Simulation summary

ωB97M-V//ωB97X-D3(BJ) run on gas-phase dissociative ionization e⁻ + GaMe2(OSiH3) → GaMe(OSiH3) + CH3⁺ + 2 e⁻ (remark: not checked against measurements) finished: thermochemical threshold E_th(0 K) = 12.93 eV